Within rVV10, a 2D slab of monoclinic ZrTe3 (space group P21/m, No. 11) (1L) is found to have a formation energy of -0.6 eV/atom.